Calculations on AgCu2Sn (P-6m2, No. 187) ((0001)-plane biaxial strain: -0.8%) with LDA yield a density of states within about 0.2 eV of the Fermi level of 0.422 states/eV per atom, a mean Fermi velocity of 9.346 10⁵ m/s, an energy relative to the unstrained cell of 1.102 meV/atom and a mean in-plane stress, positive in tension of -1.340 GPa.
With PBE+D3(BJ), we obtain for ordered In0.5Ga0.5S (P-6m2, No. 187) (uniaxially strained by -3.6% along [0001], zero transverse strain) an energy relative to the unstrained cell of 4.852 meV/atom and a uniaxial stress, positive in tension of -1.830 GPa.